Compound  Case  Method  Remark  +1/-3 trap level above the InP valence band edge [eV]
V_In close to the interface of Al2O3 and In-terminated InP(001)  6.5 Å into the InP from interface 1, the upper cation-terminated (001) face of InP against Al2O3, at a site bonded to 4 P  HISS  one site in one model; the defect moves or rebonds away from this site; not converged with the cell's size; the same calculation in HSE06 missed its lab check  1.33